When Ga2Se5 in C2/m is calculated with r2SCAN+D4, the formation energy is -0.46 eV per atom.
We ran HSE06 on Ta8Nb5 in P-1 (remark: doubtful: it includes the strain energy of another functional's geometry) and found that its formation energy is -0.01 eV per atom.
We ran HSE06 on a two-dimensional crystal of CoSBr in C2/m (1-layer slab) (remark: doubtful: it includes the strain energy of another functional's geometry) and found that its formation energy is -0.56 eV per atom.
When WV2IrO8 in Imm2 is calculated with vdW-DF-C09 (remark: doubtful: it includes the strain energy of another functional's geometry), the formation energy is -2.18 eV per atom.
When Cu2FeAlO4 in P-3m1 is calculated with BEEF-vdW (remark: doubtful: it includes the strain energy of another functional's geometry), the formation energy is -1.51 eV per atom.
When Ti3Mo2Al in P4/mmm is calculated with HSE06 (remark: doubtful: it includes the strain energy of another functional's geometry), the formation energy is -0.23 eV per atom.
We ran PBEsol on La4FeCo3Sn4N4 in I-42m and found that its formation energy is -0.62 eV per atom.
When Pd4Te in Fdd2 is calculated with optPBE-vdW (remark: doubtful: it includes the strain energy of another functional's geometry), the formation energy is -0.14 eV per atom.
When Mg3La3Au2In in P-62m is calculated with r2SCAN+SOC (remark: doubtful: it includes the strain energy of another functional's geometry), the formation energy is -0.63 eV per atom.
We ran r²SCAN on Ta5W3 in Im-3m and found that its formation energy is -0.06 eV per atom.
We ran PBEsol on CaAuAl2 in Cmcm and found that its formation energy is -0.60 eV per atom.
We ran vdW-DF on ScHfCuGa in F-43m (remark: doubtful: it includes the strain energy of another functional's geometry) and found that its formation energy is -0.29 eV per atom.